Calculated properties

CsAg2VSe4 (Ama2)
functional: r2SCAN+rVV10
mean Bader charge (Cs): 0.83 e
mean Bader charge (Ag): 0.27 e
mean Bader charge (V): 1.41 e
mean Bader charge (Se): -0.69 e

Y3MgC4 (Immm)
functional: r²SCAN
reflectance (450 nm): 31 %
reflectance (550 nm): 39 %
reflectance (633 nm): 45 %
reflectance (650 nm): 46 %

Pd6PtAg2 (C2/m, no. 12)
functional: r²SCAN
sizes of spin moments (with spin-orbit coupling, Pd): 0.13 μB
sizes of spin moments (with spin-orbit coupling, Pt): 0.22 μB
net spin moment (with spin-orbit coupling): 0.95 μB per formula unit

Cu2TiAl (P6_3/mmc, no. 194)
functional: r²SCAN
nearest neighbours (Cu–Cu): 2.45 Å
nearest neighbours (Cu–Al): 2.46 Å
nearest neighbours (Cu–Ti): 2.57 Å